DFT results

LiMg3(PO4)(P2O7) [Pnma]
functional: DD-r2SCANH
offset of the lowest direct gap above the band gap computed with DD-r²SCANH: 0.00 eV